Calculated properties

- cyclo[CCCH(O)CHCH]_ad + O_ad → cyclo[CCCCH(O)CH]_ad + OH_ad on the (101̄5) surface of Ru: rev-vdW-DF2 (remark: not checked against measurements) energy change of the surface reaction, each species adsorbed on its own 0.44 eV
- reaction Mo(N(CH3)2)(NH3)* → Mo(HN(CH3)2)(NH2)* on Mo/N-terminated β-Mo2N(001): optB88-vdW//rev-vdW-DF2 (remark: this method puts whole depositions too far uphill) energy change of the surface reaction, each species adsorbed on its own -0.12 eV
- the reaction NH3* + I* → NH2* + HI* on Al-terminated θ-CuAl2(001): optB88-vdW//rev-vdW-DF2 (remark: not checked against measurements) energy change of the surface reaction, each species adsorbed on its own 1.01 eV
- MoO((CH₃)₃CN)* → MoO* + (CH₃)₃CN* on the Mo(110) surface: RPBE//rev-vdW-DF2 (remark: this method puts whole depositions too far uphill; a ligand is bound by another atom than usual) energy change of the surface reaction, each species adsorbed on its own 0.08 eV
- reaction Co(CH3CH(CH2)CH3)Cl* → Co(CH3C(CH2)CH3)Cl* + H* on Al/Co-terminated CoAl(110): r2SCAN+rVV10//rev-vdW-DF2 (remark: this method puts whole depositions too far uphill; the energy of spin polarization is rev-vdW-DF2's; the program warned about an electronic state; the slab's lower magnetic state isn't used) energy change of the surface reaction, each species adsorbed on its own -0.88 eV
- the reaction AlClF* → AlCl* + F* on Al/Ir-terminated IrAl(110): rev-vdW-DF2 (remark: this method puts whole depositions too far uphill) energy change of the surface reaction, each species adsorbed on its own 0.83 eV
- α-cristobalite SiO2(101) with 4.9 single silanols per nm², reaction O-SiMe2(NMe2)* → O-SiHMe2* + MeN=CH2 (β-hydride elimination; following O-H* + SiMe2(NMe2)2 → O-SiMe2(NMe2)* + HNMe2; the grafted Si is bonded to one O of the surface), 1.63 nm² cell: rev-vdW-DF2//r2SCAN+rVV10 (remark: not checked against measurements) ΔE to the non-interacting products (reaction energy) 2.25 eV, reaction energy with products still adsorbed 2.04 eV, energy cost of desorbing the gaseous product from the surface 0.22 eV
- the reaction W((CH3)3CN)(N(CH3)2)* → W((CH3)3CN)* + N(CH3)2* on Si-terminated tetragonal WSi2(112): RPBE//rev-vdW-DF2 (remark: this method puts whole depositions too far uphill) energy change of the surface reaction, each species adsorbed on its own -0.54 eV
- amorphous Al₂O₃ surface with an OH density of 7.2 nm⁻², reaction OctSH → C8H17S* + H* (by S-H scission; OctSH = 1-octanethiol), simulation cell cross-section 2.22 nm²: optB88-vdW//r2SCAN+rVV10 (remark: not checked against measurements; one patch of a glass that a learned potential made; the slab has a lower form) adsorbed-product state energy with respect to the isolated reactants -0.89 eV
- H-passivated Si(100)-2×1 with each dimer atom bonded to one H, reaction MoO2Cl2 → MoO2Cl* + Cl* (opening one of the surface's Si-Si bonds), simulation cell cross-section 1.18 nm²: rev-vdW-DF2//r2SCAN+rVV10 (remark: not checked against measurements; other bonds change too) adsorbed-product state energy with respect to the isolated reactants 0.02 eV
- dissociation of adsorbed CH₃C(C)CH₂ into adsorbed CH₃C(C)CH and H on Ni(111): optB88-vdW//rev-vdW-DF2 (remark: not checked against measurements) energy change of the surface reaction, each species adsorbed on its own -0.05 eV
- decomposition of adsorbed CC(CF₃)O to adsorbed CF₃CO and adsorbed atomic carbon on the Rh(111) surface: optB88-vdW//rev-vdW-DF2 (remark: not checked against measurements) energy change of the surface reaction, each species adsorbed on its own -0.08 eV
- amorphous HfO₂ surface with an OH density of 6.7 nm⁻², reaction O-H* + Ru(chd)(CO)3 → O-Ru(CO)3(chd·H)* (Ru(chd)(CO)3 = tricarbonyl(1,3-cyclohexadiene)ruthenium), simulation cell cross-section 1.19 nm²: rev-vdW-DF2//r2SCAN+rVV10 (remark: not checked against measurements; includes a surface proton's move; one patch of a glass that a learned potential made) adsorbed-product state energy with respect to the isolated reactants 0.81 eV
- Al/Sc-terminated Al₃Sc(111): Al(Me-amd)(C₂H₅)* -> Al(C₂H₅)* + Me-amd*, Me-amd: N,N'-dimethylacetamidinate: optB88-vdW//rev-vdW-DF2 (remark: this method puts whole depositions too far uphill) energy change of the surface reaction, each species adsorbed on its own 0.03 eV
- H-passivated Si(110), reaction H* + H* → H2(g) (recombinative desorption) at two bonded surface atoms (Ge-H and Ge-H), periodic surface cell, 1.25 nm²: HSE06-D3(BJ)//r2SCAN+rVV10 with a CCSD(T) cluster correction (remark: not checked against measurements; other bonds change too; the surface rearranged as it relaxed) ΔE to the non-interacting products (reaction energy) 1.59 eV, reaction energy with products still adsorbed 1.52 eV, energy cost of desorbing the gaseous product from the surface 0.06 eV
- reaction Ta(N(CH3)2)5(NH)* → Ta(N(CH3)2)4(NH)* + N(CH3)2* on N-terminated ε-TaN(10-11): rev-vdW-DF2 (remark: this method puts whole depositions too far uphill) energy change of the surface reaction, each species adsorbed on its own -2.70 eV
- reaction HCl* → Cl* + H* on Si-terminated tetragonal MoSi2(112) precovered with 3.2 CH per nm², cell cross-section 1.24 nm^2: RPBE//rev-vdW-DF2 (remark: not checked against measurements) energy change of the surface reaction, each species adsorbed on its own -2.06 eV
- the reaction SiF3* → SiF2* + F* on W(110): RPBE//rev-vdW-DF2 (remark: not checked against measurements) energy change of the surface reaction, each species adsorbed on its own 0.30 eV
- the reaction AlH3Cl* → AlH3* + Cl* on Al-terminated Al3Ti(110): r2SCAN+rVV10//rev-vdW-DF2 (remark: this method puts whole depositions too far uphill) energy change of the surface reaction, each species adsorbed on its own 0.19 eV